We ran r2SCAN+D3(BJ)-ATM on a B-on-N substitution (next to 1 Hf, 1 Ti and 4 Zr) in HfN₅Ti₂Zr₂ (No. 8) (1 in 15) (remark: doubtful: it includes the strain energy of another functional's geometry) and found that its energy of substitution is 2.72 eV.

When an O-on-N substitution in NZr (No. 194) (1 in 18) is calculated with PBEsol (remark: doubtful: it includes the strain energy of another functional's geometry), the energy of substitution is -1.43 eV.

When a Sn-on-As substitution in cubic AsB (1 in 27) is calculated with r2SCAN, the energy of substitution is 2.51 eV.

When Zr substituting for Ti (site 1 of 2) in MgCdTi2O6 (R3) (1 in 8) is calculated with PBEsol, the energy of substitution is -0.57 eV.

We ran MACE-MPA-0 (machine-learned potential) on a N-on-C substitution in CGe₇ (No. 215) (1 in 4) and found that its energy of substitution is -0.55 eV.

We ran PBEsol on As substituting for Se in rock-salt PbSe (Fm-3m) (1 in 16) and found that its energy of substitution is 1.58 eV.

We ran PBE on an As-on-S substitution (6-fold site) in a sheet of Bi₂GeS₂Te₂ (1 in 8) (remark: doubtful: it includes the strain energy of another functional's geometry) and found that its energy of substitution is 1.12 eV.

When a C-on-N substitution (next to 3 Ge) in Ge₃N₈Si₃ (No. 174) (1 in 16) is calculated with PBEsol, the energy of substitution is 2.86 eV.

When a Ti-on-Nb substitution in fergusonite NbO₄Y (1 in 4) is calculated with r2SCAN, the energy of substitution is 2.04 eV.

When a Sc-on-Nb substitution in CNbTa (No. 156) (1 in 9) is calculated with PBEsol, the energy of substitution is 0.47 eV.

We ran PBEsol on N substituting for O in Cu2O (Pn-3m) (1 in 8) and found that its energy of substitution is 2.33 eV.

We ran PET-OMat-S (machine-learned potential) on a Sb-on-Te substitution in rocksalt SrTe (No. 225) (1 in 16) and found that its energy of substitution is 2.08 eV.

When a S-on-P substitution (site 2 of 2) in PTi₂ (No. 157) (1 in 9) is calculated with PET-MAD-S 1.6 (machine-learned potential), the energy of substitution is 0.06 eV.

We ran PBE on an Au-on-Pd substitution in Co₂PdPtSi₂ (No. 115) (1 in 4) and found that its energy of substitution is 0.87 eV.

We ran r2SCAN on Re substituting for W in C15 HfW2 (Fd-3m) (1 in 16) and found that its energy of substitution is -0.64 eV.

We ran SevenNet-l3i5 (machine-learned potential) on a Pd-on-Ni substitution (site 2 of 3) in Al₄CuNi₃ (No. 123) (1 in 12) (remark: doubtful: it relaxed to a cell whose proportions differ from the given one's by over 8%) and found that its energy of substitution is -0.30 eV.

We ran PW91 on an Au-on-Pt substitution in tetragonal Pt₂Si (1 in 16) (remark: doubtful: it includes the strain energy of another functional's geometry) and found that its energy of substitution is 1.33 eV.

We ran PET-MAD-S 1.6+D3(BJ) (machine-learned potential) on an I-on-S substitution in GeSSe (No. 156) (1 in 9) and found that its energy of substitution is 0.01 eV.

We ran PBE on a P-on-As substitution (site 5 of 5) in Al₂As₅Ga₃ (No. 8) (1 in 15) (remark: doubtful: it includes the strain energy of another functional's geometry) and found that its energy of substitution is -0.20 eV.

When a P-on-As substitution (next to 2 Al and 2 In) in AlAs₃In₂ (No. 119) (1 in 15) is calculated with r2SCAN, the energy of substitution is -0.03 eV.

When an O-on-P substitution (site 1 of 2) in BP (No. 156) (1 in 18) is calculated with vdW-DF2 (remark: doubtful: it includes the strain energy of another functional's geometry), the energy of substitution is 0.22 eV.

When Ag substituting for Cu in La2CuAl7 (P4mm) (1 in 4) is calculated with r2SCAN+rVV10 (remark: doubtful: it includes the strain energy of another functional's geometry), the energy of substitution is 0.22 eV.

We ran rev-vdW-DF2 on V substituting for Nb in NbSnS4 (P3m1) (1 in 4) and found that its energy of substitution is 0.65 eV.

We ran LDA on a Ta-on-Sn substitution in vacancy-ordered double perovskite Cs₂I₆Sn (1 in 4) (remark: doubtful: it includes the strain energy of another functional's geometry) and found that its energy of substitution is -0.65 eV.